Computed values

compound, symmetry, system, method, calculated band gap [eV]
YHBr2, P63/mmc, -2.4% biaxial strain in the (0001) plane, B3PW91, 4.95